Computed values

We ran DFT-r2SCAN on a Ga atom (neighbours O at 1.83, 1.88 and 1.94 Å; H at 1.57 Å; nearest metal Zn at 3.04 Å; 1.57 Å from the defect) at an O vacancy holding one H (charge -1; as H on metal; the missing O was bonded to 1 Ga and 3 Zn; nearest metals Zn at 1.4 Å, Zn at 1.4 Å, Zn at 1.6 Å, Zn at 3.4 Å and Zn at 3.4 Å) in amorphous In-Ga-Zn oxide (In:Ga:Zn = 1:3:6) (remark: such values missed their lab check; a learned potential made the glass; metals trap two of the electrons, and in HSE06 such forms are almost never as stable as charge +1) and found that its quadrupole coupling C_Q of ⁷¹Ga is 23.9 MHz and its field-gradient asymmetry η is 0.64. We ran optB88-vdW//rev-vdW-DF2 on the elementary step CHCC* + * → CH* + C2* on Al-terminated RuAl(100) (remark: the same calculation in rev-vdW-DF2 missed its lab check) and found that its activation barrier from the adsorbed reactant is 2.05 eV. We ran ωB97M-V//PBE0-D3(BJ) on the gas-phase reaction BH2(SMe) → BH + MeSH (remark: not checked against measurements) and found that its reaction enthalpy at 298 K is 451.1 kJ/mol, its Gibbs energy of reaction at 298 K and 1 bar is 409 kJ/mol, its Gibbs energy of reaction at 500 K and 1 bar is 380 kJ/mol and its Gibbs energy of reaction at 700 K and 1 bar is 350 kJ/mol. When a free-standing (100) nanofilm (thickness 0.47 nm) of Mo (space group Im-3m) (3 monolayers) is calculated with DFT-r2SCAN (remark: magnetic here, unlike the bulk, perhaps spuriously), the largest atomic magnetic moment is 1.10 μB, the lowest atomic magnetic moment (negative if opposed to the largest) is -0.38 μB and the net sum of the atomic magnetic moments (per 3-atom cell) is 1.82 μB. When (diethylamino)trimethylsilane adsorbed on amorphous HfO$_{2}$ surface with an OH density of 6.7 nm⁻² (surface cell area 1.19 nm², p = 10 Pa) is calculated with transition-state theory on rev-vdW-DF2//r2SCAN+rVV10 (remark: not checked against measurements; one patch of a glass that a learned potential made), the log10 of the equilibrium fractional coverage by the intact molecule, ignoring reactions (250 °C) is -7.1. When gaseous SeH(tBu) (name: (tert-butyl)hydridoselenium) is calculated with ωB97X-D3(BJ), the Se-H distance (center to ligand) is 1.467 Å, the Se-C distance (center to ligand) is 1.971 Å and the C-Se-H angle is 96 degrees. When cyclo[C(CF$_{3}$)CHC(CF$_{3}$)OSiHO]* → cyclo[C(CF$_{3}$)CHC(CF$_{3}$)OSiO]* + H* on Ir(211) is calculated with harmonic transition-state theory on rev-vdW-DF2 (remark: this method missed its lab check on barriers; the saddle is mainly another motion than the bond's breaking), the log10 of the forward rate constant in s⁻¹ (200 °C) is 9.4, the log10 of the forward rate constant in s⁻¹ (300 °C) is 10.0, the log10 of the forward rate constant in s⁻¹ (400 °C) is 10.5 and the log10 of the backward rate constant in s⁻¹ (300 °C, per site at unit coverages) is 3.1. We ran r2SCAN-D4//ωB97X-D3(BJ) on the gas-phase protolysis MoOCl4 + HN(CH3)2 → MoO(N(CH3)2)Cl3 + HCl (remark: the same calculation in ωB97M-V missed its lab check on transition metals' reaction enthalpies) and found that its reaction enthalpy at 298 K is -36.6 kJ/mol.